Computed values

Crystal & Symmetry & Functional & Result \\
\hline
Ga$_{2}$VMoO$_{6}$ & C2/c, #15 & r2SCAN+U & ⟨V$_{Bader}$⟩(Ga) 9.0 Å^3; ⟨V$_{Bader}$⟩(V) 8.4 Å^3; ⟨V$_{Bader}$⟩(Mo) 13.1 Å^3; ⟨V$_{Bader}$⟩(O) 14.0 Å^3 \\
Sr$_{2}$PdIn$_{2}$ & C2/m, #12 & DFT (r2SCAN) & ⟨V$_{Bader}$⟩(Sr) 22.1 Å^3; ⟨V$_{Bader}$⟩(Pd) 30.1 Å^3; ⟨V$_{Bader}$⟩(In) 37.3 Å^3 \\
Y$_{2}$Cu$_{2}$Al$_{3}$ & C2/m, #12 & DFT (r2SCAN) & ⟨V$_{Bader}$⟩(Y) 16.5 Å^3; ⟨V$_{Bader}$⟩(Cu) 23.7 Å^3; ⟨V$_{Bader}$⟩(Al) 16.6 Å^3 \\
HfTi$_{4}$N$_{4}$ & I4/m, #87 & DFT (r2SCAN) & ⟨V$_{Bader}$⟩(Hf) 15.4 Å^3; ⟨V$_{Bader}$⟩(Ti) 9.2 Å^3; ⟨V$_{Bader}$⟩(N) 11.5 Å^3 \\
Ba$_{2}$Zn$_{3}$Ga$_{4}$Ge & P$\bar{4}$m2, #115 & DFT (r2SCAN) & ⟨V$_{Bader}$⟩(Ba) 26.0 Å^3; ⟨V$_{Bader}$⟩(Zn) 19.3 Å^3; ⟨V$_{Bader}$⟩(Ga) 21.6 Å^3; ⟨V$_{Bader}$⟩(Ge) 23.7 Å^3 \\
manganese telluride & Pnma, #62 & r2SCAN+rVV10 & ⟨V$_{Bader}$⟩(Mn) 16.4 Å^3; ⟨V$_{Bader}$⟩(Te) 43.2 Å^3 \\
BaSrCa$_{2}$Rh & P4/mmm, #123 & DFT (r2SCAN) & ⟨V$_{Bader}$⟩(Ba) 36.2 Å^3; ⟨V$_{Bader}$⟩(Sr) 53.1 Å^3; ⟨V$_{Bader}$⟩(Ca) 24.6 Å^3; ⟨V$_{Bader}$⟩(Rh) 60.6 Å^3 \\
Nb4BC2 & Cmcm & DFT (r2SCAN) & ⟨V$_{Bader}$⟩(Nb) 13.0 Å^3; ⟨V$_{Bader}$⟩(B) 13.6 Å^3; ⟨V$_{Bader}$⟩(C) 11.3 Å^3 \\
LiAgHgI$_{4}$ & I$\bar{4}$, #82 & r2SCAN+rVV10 & ⟨V$_{Bader}$⟩(Li) 4.1 Å^3; ⟨V$_{Bader}$⟩(Ag) 25.4 Å^3; ⟨V$_{Bader}$⟩(Hg) 28.1 Å^3; ⟨V$_{Bader}$⟩(I) 48.3 Å^3 \\
Na$_{3}$LiAg$_{4}$Cl$_{8}$ & R$\bar{3}$m, #166 & DFT (r2SCAN) & ⟨V$_{Bader}$⟩(Na) 8.9 Å^3; ⟨V$_{Bader}$⟩(Li) 4.1 Å^3; ⟨V$_{Bader}$⟩(Ag) 19.5 Å^3; ⟨V$_{Bader}$⟩(Cl) 28.7 Å^3 \\
BiScO3 & Pnma & DFT (r2SCAN) & ⟨V$_{Bader}$⟩(Bi) 17.3 Å^3; ⟨V$_{Bader}$⟩(Sc) 8.3 Å^3; ⟨V$_{Bader}$⟩(O) 13.3 Å^3 \\
Cs2Na(CO3)2 & R-3m & DFT (r2SCAN) & ⟨V$_{Bader}$⟩(Cs) 32.2 Å^3; ⟨V$_{Bader}$⟩(Na) 9.0 Å^3; ⟨V$_{Bader}$⟩(C) 3.1 Å^3; ⟨V$_{Bader}$⟩(O) 16.8 Å^3 \\
CaAu$_{2}$ZnGa & I$\bar{4}$m2, #119 & DFT (r2SCAN) & ⟨V$_{Bader}$⟩(Ca) 14.3 Å^3; ⟨V$_{Bader}$⟩(Au) 27.7 Å^3; ⟨V$_{Bader}$⟩(Zn) 14.9 Å^3; ⟨V$_{Bader}$⟩(Ga) 16.4 Å^3 \\
KTl$_{2}$AgCl$_{4}$ & Imma, #74 & r2SCAN+rVV10 & ⟨V$_{Bader}$⟩(K) 19.6 Å^3; ⟨V$_{Bader}$⟩(Tl) 31.5 Å^3; ⟨V$_{Bader}$⟩(Ag) 21.2 Å^3; ⟨V$_{Bader}$⟩(Cl) 30.6 Å^3 \\
SrNiSi & P2$_{1}$/c, #14 & DFT (r2SCAN) & ⟨V$_{Bader}$⟩(Sr) 19.8 Å^3; ⟨V$_{Bader}$⟩(Ni) 19.5 Å^3; ⟨V$_{Bader}$⟩(Si) 24.7 Å^3 \\
PdSnS$_{4}$ & P2/m, #10 & r2SCAN+rVV10 & ⟨V$_{Bader}$⟩(Pd) 13.9 Å^3; ⟨V$_{Bader}$⟩(Sn) 14.3 Å^3; ⟨V$_{Bader}$⟩(S) 25.0 Å^3 \\
barium sulfate & P2$_{1}$/c, #14 & DFT (r2SCAN) & ⟨V$_{Bader}$⟩(Ba) 23.7 Å^3; ⟨V$_{Bader}$⟩(S) 3.5 Å^3; ⟨V$_{Bader}$⟩(O) 16.1 Å^3 \\
Pb$_{3}$Bi$_{2}$S$_{6}$ & C2/m, #12 & r2SCAN+rVV10 & ⟨V$_{Bader}$⟩(Pb) 24.7 Å^3; ⟨V$_{Bader}$⟩(Bi) 22.2 Å^3; ⟨V$_{Bader}$⟩(S) 28.3 Å^3 \\
CaNiIn & C2/m, #12 & DFT (r2SCAN) & ⟨V$_{Bader}$⟩(Ca) 14.9 Å^3; ⟨V$_{Bader}$⟩(Ni) 20.1 Å^3; ⟨V$_{Bader}$⟩(In) 30.5 Å^3 \\
TiZn$_{15}$ & P$\bar{6}$m2, #187 & DFT (r2SCAN) & ⟨V$_{Bader}$⟩(Ti) 11.2 Å^3; ⟨V$_{Bader}$⟩(Zn) 14.6 Å^3 \\
Zr$_{5}$Ir$_{3}$ & P6$_{3}$/mcm, #193 & DFT (r2SCAN) & ⟨V$_{Bader}$⟩(Zr) 15.0 Å^3; ⟨V$_{Bader}$⟩(Ir) 26.5 Å^3 \\
La$_{2}$NiGa$_{7}$ & I4$_{1}$md, #109 & DFT (r2SCAN) & ⟨V$_{Bader}$⟩(La) 22.6 Å^3; ⟨V$_{Bader}$⟩(Ni) 16.4 Å^3; ⟨V$_{Bader}$⟩(Ga) 19.0 Å^3 \\
La$_{4}$SbTe$_{7}$ & P$\bar{4}$m2, #115 & r2SCAN+rVV10 & ⟨V$_{Bader}$⟩(La) 22.6 Å^3; ⟨V$_{Bader}$⟩(Sb) 31.8 Å^3; ⟨V$_{Bader}$⟩(Te) 36.7 Å^3 \\
beta-indium iodate & - & r2SCAN+rVV10 & ⟨V$_{Bader}$⟩(In) 11.4 Å^3; ⟨V$_{Bader}$⟩(I) 16.3 Å^3; ⟨V$_{Bader}$⟩(O) 14.5 Å^3 \\